r²SCAN+rVV10 predicts that the reaction O-H* + MoOCl4 → O-MoOCl3* + HCl at a full inhibitor layer of (dimethylamino)trimethylsilane (bound by SiMe3(NMe2) + H* → SiC3H9* + C2H7N; 2.8 per nm²), less one molecule per cell, on amorphous SiO$_{2}$ with 4.1×10¹⁴ OH/cm² (cell footprint 1.45 nm²) (remark: one patch of a glass that a learned potential made; the slab has a lower form) has a Bader charge on the reacting O atom in the transition state of -1.38 e, a Bader charge on the reacting H atom in the transition state of 0.54 e, a Bader charge on the reacting Mo atom in the transition state of 2.49 e and a Bader charge on the reacting Cl atom in the transition state of -0.59 e.